Calculated properties

| Crystal | Symmetry | System | Theory | Remark | Formation energy [eV] |
|---|---|---|---|---|---|
| Ti$_8$C$_5$ | R$\bar{3}$m | neutral carbon vacancy (VC) (site 3 of 3), 26-atom cell, C-rich | PET-OMat-S (machine-learned potential) | - | 1.90 |
| Ba2LaTaO6 | R-3 | neutral O vacancy, 30-atom cell, from the pure elements | MACE-MPA-0 (machine-learned potential) | - | 6.19 |
| In$_3$PAsSb | Imm2 | neutral indium vacancy (VIn) (next to 2 As and 2 P), 30-atom cell, from the pure elements | r2SCAN+D4 | doubtful: it includes the strain energy of another functional's geometry | 4.02 |
| HfZr$_3$O$_8$ | I$\bar{4}$2m | neutral zirconium vacancy (VZr) (site 1 of 2), 24-atom cell, from the pure elements | DFT (PBE) | doubtful | 15.87 |
| BaSrGe$_2$O$_6$ | P4/mmm | neutral germanium antisite on the strontium site (GeSr), 40-atom cell, from the pure elements | DFT (PBE) | doubtful: it includes the strain energy of another functional's geometry | 5.67 |
| Ti$_4$CN | Cmmm | neutral carbon vacancy (VC), 24-atom cell, from the pure elements | PET-OMAD-S (machine-learned potential) | - | 2.69 |
| Al$_5$N$_2$P$_2$As | R3m | neutral nitrogen vacancy (VN) (site 1 of 2), 30-atom cell, from the pure elements | PET-OMat-S (machine-learned potential) | - | 3.16 |
| Ti4InAlC2 | P-6m2 | neutral Al vacancy, under -1.5% of biaxial strain in the (0001) plane, 32-atom cell, from the pure elements | DFT-LDA | doubtful: it includes the strain energy of another functional's geometry | 3.12 |
| Ca2CuO2Br2 | - | neutral Br vacancy in a sheet, 28-atom cell, from the pure elements | PET-OMAD-S (machine-learned potential) | - | 2.39 |
| CuSn$_3$O$_4$ | Pmm2 | neutral oxygen vacancy (VO) (next to 2 Cu and 2 Sn), 32-atom cell, from the pure elements | r2SCAN meta-GGA | doubtful: it includes the strain energy of another functional's geometry | 2.42 |
| InAl$_2$As$_3$ | P3m1 | neutral aluminum vacancy (VAl) (site 2 of 2), 24-atom cell, from the pure elements | PBE+rVV10L | doubtful: it includes the strain energy of another functional's geometry | 2.28 |
| Ag | Fm-3m | neutral C interstitial, 27-atom cell, from the pure elements | r2SCAN meta-GGA | doubtful | 4.07 |
| MgZn$_2$O$_3$ | P3m1 | neutral oxygen vacancy (VO) (site 6 of 6), 48-atom cell, from the pure elements | DFT (PBE) | doubtful | 4.26 |
| hexagonal diamond Si | P63/mmc | neutral H interstitial, 36-atom cell, from the pure elements | MACE-MPA-0 (machine-learned potential) | - | 1.10 |
| Cd5ZnSe3Te3 | Cm | neutral Se vacancy (site 2 of 3), 36-atom cell, from the pure elements | SevenNet-0 (machine-learned potential) | - | 2.47 |
| Zr$_2$CSi | Pmc2$_1$ | neutral native silicon interstitial (Si$_{i}$), 32-atom cell, from the pure elements | PET-OMat-S (machine-learned potential) | - | 1.15 |
| Al | - | neutral carbon interstitial (C$_{i}$), 36-atom cell, from the pure elements | DFT (PBEsol) | doubtful | 1.37 |
| Ti$_3$GeO$_8$ | P2/m | neutral titanium vacancy (VTi) (site 2 of 2), 48-atom cell, from the pure elements | r2SCAN meta-GGA | doubtful: it includes the strain energy of another functional's geometry | 15.96 |
| WRuIr$_2$O$_8$ | Cmmm | neutral carbon interstitial (C$_{i}$), 24-atom cell, from the pure elements | PET-OMAD-S (machine-learned potential) | - | 3.12 |
| rock-salt PbTe | - | neutral tellurium vacancy (VTe), 32-atom cell, Pb-rich | r2SCAN meta-GGA | doubtful: it includes the strain energy of another functional's geometry | 1.28 |
| ZrTiC$_2$ | R$\bar{3}$m | neutral oxygen interstitial (O$_{i}$), 28-atom cell, from the pure elements | DFT-LDA | doubtful: it includes the strain energy of another functional's geometry | -0.19 |
| ScTaReZn | F$\bar{4}$3m | neutral zinc antisite on the scandium site (ZnSc), 32-atom cell, from the pure elements | DFT (PBEsol) | - | 1.21 |
| In$_2$GaAl$_3$N$_6$ | P3m1 | neutral indium vacancy (VIn) (site 2 of 2), 36-atom cell, from the pure elements | SevenNet-0 (machine-learned potential) | - | 5.28 |
| FeCoNi | Imm2 | neutral Fe vacancy, 27-atom cell, from the pure elements | SevenNet-0 (machine-learned potential) | - | 1.32 |
| Pd$_3$P$_2$S$_8$ | P$\bar{3}$m1 | neutral sulfur antisite on the palladium site (SPd), 26-atom cell, from the pure elements | DFT (PBE) | doubtful: it includes the strain energy of another functional's geometry | 2.02 |
| NaCl-type BaO | - | neutral barium vacancy (VBa), 32-atom cell, Ba-rich | PBE+D3(BJ) | doubtful: it includes the strain energy of another functional's geometry | 7.12 |
| VCrP$_2$Se$_8$ | P1 | neutral selenium vacancy (Vac$_{Se}$) (site 2 of 4), 36-atom cell, from the pure elements | rVV10 | doubtful: it relaxed to a cell whose proportions differ from the given one's by over 8% | 1.38 |
| RbAgF3 | Pm-3m | neutral Rb vacancy, 35-atom cell, from the pure elements | DFT-LDA | - | 4.73 |
| HgSnCO | R3m | neutral Hg vacancy, 64-atom cell, from the pure elements | PBE+D3(BJ) | doubtful: it includes the strain energy of another functional's geometry | 2.53 |
| TlGaGe$_2$Te$_2$ | R3m | neutral gallium vacancy (VGa), 24-atom cell, from the pure elements | DFT-LDA | - | 1.93 |
| TiNbMoSi$_6$ | P2 | neutral niobium antisite on the titanium site (NbTi), 36-atom cell, from the pure elements | r2SCAN meta-GGA | - | 0.14 |
| spinel ZnAl$_2$S$_4$ | - | neutral fluorine interstitial (F$_{i}$), 28-atom cell, from the pure elements | optB88-vdW | doubtful: it includes the strain energy of another functional's geometry | -0.68 |